Compound  Symmetry  Theory  Mass density [g cm⁻³]  Decomposition energy ΔEd (compound minus competing phases) [meV/atom]  Cohesive energy per atom [eV/atom]
Ca3Al3SbSi2O14  #150  r²SCAN  3.66  3  6.05